formula & case & theory & remark & log base 10 of the number of barrier crossings per second per open site from the gas at 25 °C and 1 Torr & log base 10 of the number of barrier crossings per second per open site from the gas at 250 °C and 1 Torr & log base 10 of the number of barrier crossings per second per open site from the gas at 600 °C and 1 Torr \\
\hline
bare Ge(111), with adatoms and rest atoms (2×2) & etch step COF2(g) → COF (on 1 Ge) + F (on 1 Ge) (COF2 breaking its C-F bond), 1.66 nm² surface cell & transition-state theory on HSE06-D3(BJ)//r²SCAN+rVV10 & not checked against measurements; other bonds change too & -1.7 & -0.4 & 0.5 \\